Calculated properties

We ran r2SCAN+rVV10 on BaHgPb [C2/m] (remark: doubtful) and found that its near-Fermi-level density of states (DOS, window half-width ≈ 0.2 eV) is 0.183 states/eV per atom.
When bismuth incorporated on the tellurium sublattice in a sheet of molybdenum(IV) telluride (sublattice concentration 1/24) is calculated with DFT (PBEsol), the a is 3.482 angstrom, the height difference Δz between the highest and lowest atoms is 3.891 angstrom, the avg. dopant–NN distance (3 neighbors) is 2.862 angstrom and the areal strain based on area per atom is -0.574 %.
When Pb substituting for Sb (next to 4 Bi, 2 Sb and 6 Yb) in YbBiSb [Amm2] (1 in 12) is calculated with DFT (r2SCAN) (remark: doubtful: it includes the strain energy of another functional's geometry), the substitution energy E_sub is 0.28 eV.
When the (100) surface of Sc2Ni2In [P4/mbm] (7.1 Å film) is calculated with DFT (r2SCAN) (remark: doubtful), the near-Fermi-level density of states (DOS, window half-width ≈ 0.2 eV) is 0.613 states/eV per atom.
When a (0001)-oriented surface of C40 niobium disilicide [P6422] (film 6.6 angstroms in thickness) is calculated with DFT (PBEsol), the near-Fermi-level density of states (DOS, window half-width ≈ 0.2 eV) is 0.890 states/eV per atom.
We ran HSE06@PBE on the (100) surface of In2SeS [Pmn21] (6.1 Å film) and found that its ionization energy is 5.92 eV.
We ran SevenNet-l3i5+D3(BJ) (machine-learned potential) on a (11-20)-oriented surface of rhombohedral CdMgSSe [R3m] (film 8.4 angstroms in thickness) and found that its surface formation energy is 0.61 J/m².
We ran DFT (PBEsol) on tantalum incorporated on the vanadium sublattice (next to 4 Si and 10 V) in tetragonal trivanadium silicide [P42/mmc] (8.33% Ta doping, +1.5% biaxial strain in the (001) plane) and found that its a is 4.721 angstrom, its unit-cell parameter c is 4.661 angstrom, its avg. dopant–NN distance (14 neighbors) is 2.755 angstrom and its volume change per atom is 1.843 %.
We ran HSE06@PBE on a (001)-oriented surface of monoclinic indium orthotantalate (film 5.2 angstroms in thickness) and found that its ionization energy is 8.14 eV.
We ran DFT (PBE) on orthorhombic chromium(III) tantalate [Cmmm] and found that its near-Fermi-level density of states (DOS, window half-width ≈ 0.2 eV) is 0.103 states/eV per atom, its electron spin polarization in an energy window around E_F is 99.16 % and its largest local magnetic moment (spin contribution) is 2.732 μ_B.
We ran DFT (r2SCAN) on tetragonal Fe4RhCo3 [P4/mmm] and found that its near-Fermi-level density of states (DOS, window half-width ≈ 0.4 eV) is 0.465 states/eV per atom, its electron spin polarization in an energy window around E_F is -41.02 % and its largest local magnetic moment (spin contribution) is 3.134 μ_B.
When a (100)-oriented surface of orthorhombic ruthenium diboride [Pmmn] (film 8.5 angstroms in thickness) is calculated with DFT (r2SCAN), the mean NN distance is 1.884 angstrom, the film thickness t from the outermost nuclear positions is 6.996 angstrom and the minimum nearest-neighbour distance is 1.707 angstrom.
We ran PET-OMat-S (machine-learned potential) on the (10-10) surface of AlVC2 [P63mc] (14.3 Å film) and found that its surface formation energy is 1.73 J/m².
We ran PBE+D3(BJ) on a nanosheet of trigonal bismuth telluride iodide [P3m1] (number of layers: 1) (remark: doubtful) and found that its ionization energy is 5.53 eV.
When Ca2TiSnO6 [I4/m] is calculated with PBEsol+U (remark: doubtful: it includes the strain energy of another functional's geometry), the CaTiO3–CaSnO3 mixing energy (I4/mcm endmembers as reference) is 4.426 meV/atom.
When a (001)-oriented surface of MnP-type palladium monosilicide [Pnma] (film 18.3 angstroms in thickness) is calculated with DFT (PBEsol), the E_vac − E_F is 4.65 eV.
When the (001) surface of NiCu [C2/m] (8.4 Å film) is calculated with r2SCAN+rVV10, the E_vac − E_F is 4.73 eV.
When In2GaAl2P5 [R3m] is calculated with DFT (LDA), the electron band mass is 0.12 m0.
When a (111)-oriented surface of antifluorite dilithium telluride [Fm-3m] (film 11.2 angstroms in thickness) is calculated with DFT (PBEsol), the calculated band gap is 2.72 eV.
When a (010)-oriented surface of orthorhombic HfZrNbN3 [Imm2] (film 8.9 angstroms in thickness) is calculated with PET-MAD-S 1.6 (machine-learned potential), the surface formation energy is 1.31 J/m².
When triclinic Al4B4AsP5Sb2 [P1] is calculated with DFT (PBEsol), the near-Fermi-level density of states (DOS, window half-width ≈ 0.4 eV) is 0.170 states/eV per atom and the Al2B2As3Sb–Al2B2P3Sb mixing energy (Cm endmembers as reference) is -1.392 meV/atom.
We ran vdW-DF-C09 on a neutral sulfur monovacancy (3-fold site) in monoclinic P4S3Se3 [Cm] (supercell size: 30 atoms, reference: pure elements) (remark: doubtful: it includes the strain energy of another functional's geometry) and found that its defect formation enthalpy ΔH_f is 2.16 eV.
When monoclinic Ge2STe [Cm] is calculated with DFT (LDA) (remark: doubtful: it includes the strain energy of another functional's geometry), the heat of formation is -0.16 eV per atom.
We ran PET-MAD-S 1.6 (machine-learned potential) on a (010)-oriented surface of monoclinic ZrTiSi2 [P21/m] (film 3.7 angstroms in thickness) and found that its surface formation energy is 1.89 J/m².